DFT results

Cs6BiSbTe6 (R3m) was studied in DFT-HSE06, where its ΔHf equals -0.9 eV atom⁻¹.
Within DFT-r2SCAN, the (100) Ta4Rh5 surface (I4/mmm, tetragonal) (12.6 Å thin film) is found to have a calculated electronic band gap of 0.0 eV.
BiGaTeO6 (P312) was studied in DFT-PBEsol, where its bulk modulus K equals 144 GPa.
Within r²SCAN+D3(BJ), a C-for-N substitution (C(N)) (site 3 of 4) in Y3Sc4N7 (Immm, orthorhombic) (1 in every 14 substituted) is found to have a cell spin magnetic moment of 1 μ_B and a maximum spin magnetic moment on a single atom of 0.512 μ_B.
the (100) HfFe4Ge2 surface (P42/mnm, tetragonal) (3.5 Å thin film) was studied in DFT-HSE06 (remark: doubtful: it includes the strain energy of another functional's geometry), where its specific surface energy equals 1.7 J m-2.
ordered KI0.25Cl0.75 (Pm-3m, cubic) was studied in AM05, where its longitudinal acoustic velocity (polycrystalline average) equals 3.284 km s⁻¹, its transverse wave speed cT in a polycrystalline solid equals 1.874 km s⁻¹ and its Debye temperature from elastic constants equals 187.3 K.
Within r²SCAN+SOC, Mg5Pd4In4 (P-1, triclinic) is found to have a N(E) within ~0.4 eV of EF of 0.257 states/eV per atom.
Within HSE06+D3, Sn2PtS4Se2 (Cm, monoclinic) is found to have a mean atomic volume of 23 Å³ per atom.